DFT results

1. InSbTe2S in Cm: rVV10 (remark: doubtful: the cell and its end members may not have kept one structure) mixing energy relative to InSbS3 and InSbTe3 in the P3m1 structure 34.8 meV atom⁻¹
2. In2Sb2TeS5 in Cm: r²SCAN+D3(BJ)-ATM mixing energy relative to InSbS3 and InSbTe3 in the P3m1 structure 50.6 meV atom⁻¹